Computed values

[HSE06 on r²SCAN geometries] In-doped diamond (Fd-3m) with [In] = 5.5×10²¹ cm⁻³ (3.12 at.% on C sites), periodic charge-neutral doping, pristine r2SCAN lattice constants, SOC not included (remark: not checked against measurements): theoretical band gap of the undoped host = 5.296 eV
[r2SCAN] Ge (Fd-3m) with Zn on 0.781% of the Ge sites (3.4×10²⁰ cm⁻³), periodic array of neutral dopants, at the undoped r2SCAN lattice, no spin-orbit coupling, conduction band edge taken at L (remark: not checked against measurements; the band edge that is followed isn't the host's outermost in this method): theoretical band gap of the undoped host = 0.448 eV
[HSE06 on r²SCAN geometries] AlN (P63mc) with O on 1.39% of the N sites (6.7×10²⁰ cm⁻³), periodic array of neutral dopants, at the undoped r2SCAN lattice, no spin-orbit coupling (remark: not checked against measurements): theoretical band gap of the undoped host = 5.582 eV
[LAK on r²SCAN geometries] 3C-SiC:Pb (F-43m, 1.56% of C sites, [Pb] = 7.6×10²⁰ cm⁻³), periodic charge-neutral doping, pristine r2SCAN lattice constants, SOC not included (remark: not checked against measurements): theoretical band gap of the undoped host = 2.134 eV
[r2SCAN] α-phase Ga2O3 (space group R-3c) with 3.12% of the Ga atoms replaced by Ce (1.3×10²¹ cm⁻³), periodic charge-neutral doping, pristine r2SCAN lattice constants, SOC not included (remark: not checked against measurements): theoretical band gap of the undoped host = 3.513 eV
[HSE06 on r²SCAN geometries] O-substituted GaP (F-43m, P-site dopant fraction 6.25%, dopant concentration 1.5×10²¹ cm⁻³), periodic charge-neutral doping, pristine r2SCAN lattice constants, SOC not included (remark: not checked against measurements): theoretical band gap of the undoped host = 2.263 eV, theoretical change in the band gap on doping (between the host-like band edges) = 0.244 eV
[LAK on r²SCAN geometries] Sn-doped GaSb (F-43m, 2.7×10²⁰ cm⁻³, 1.56% of Ga sites substituted), neutral dopant repeated periodically, cell clamped at the dopant-free r2SCAN+rVV10 lattice, SO coupling ignored (remark: not checked against measurements): theoretical band gap of the undoped host = 0.761 eV
[HSE06 on r²SCAN geometries] hexagonal SiC (4H, P6₃mc) containing 7.6×10²⁰ O atoms/cm³ in place of 1.56% of the C atoms, charge-neutral periodic doping, quasicubic site bonded to 4 silicon atoms, cell fixed to the undoped r2SCAN lattice, dopant site symmetry m, no spin-orbit interaction (remark: not checked against measurements): theoretical band gap of the undoped host = 3.136 eV
[TASK on r²SCAN geometries] Si-doped Zn2SnO4 (P4122), 12.5% Si_Sn, 1.5×10²¹ cm⁻³, periodic charge-neutral doping, pristine r2SCAN lattice constants, SOC not included (remark: not checked against measurements): theoretical band gap of the undoped host = 2.892 eV
[HSE06 on r²SCAN geometries] Ge-doped Zn2SnO4 (P4122), 6.25% Ge_Zn, 1.5×10²¹ cm⁻³, ordered neutral dopants, site CN = 4 (O neighbors), undoped-host lattice (r2SCAN), site sym. 2, w/o SOC (remark: not checked against measurements): theoretical band gap of the undoped host = 3.226 eV
[HSE06 on r²SCAN geometries] heavily Mg-doped 4H-SiC (P6_3mc) with 6.25% substitution on the C sublattice (3.0×10²¹ cm⁻³), periodic array of neutral dopants, site beside 4 Si (quasi-cubic), at the undoped r2SCAN lattice, site symmetry 1, no spin-orbit coupling (remark: not checked against measurements): theoretical band gap of the undoped host = 3.137 eV
[HSE06 on r²SCAN geometries] heavily Pb-doped 4H-SiC (P6_3mc) with 2.78% substitution on the C sublattice (1.3×10²¹ cm⁻³), neutral impurity under periodic boundary conditions, hexagonal-layer site surrounded by 4 Si, site-symmetry group 3m, cell held at the undoped r2SCAN lattice, without spin-orbit coupling (remark: not checked against measurements): theoretical band gap of the undoped host = 3.137 eV